otherwise uncovered (001) face of silicon in its 2×1 reconstruction, band of the Ge-H stretch of GeH bonded to Ge and two Si (one mode per cell) at the reacting site before the step Cl* + H* → HCl(g) (at the two atoms of one dimer (Ge-Cl and Ge-H)), cell area 2.4 nm² by r2SCAN+rVV10 => harmonic wavenumber 2097 cm-1, anharmonic wavenumber (Morse estimate) 2017 cm-1, harmonic wavenumber with D in place of H 1493 cm-1
alpha-quartz SiO2 [P3221], As on Si's site next to interstitial H, charge 0, C1 symmetry, local vibrational mode: the 2nd highest of 4, in a phonon gap by HSE06 at r2SCAN's lattice (remark: its lab check passed, but had no case like this) => harmonic wavenumber 1030 cm-1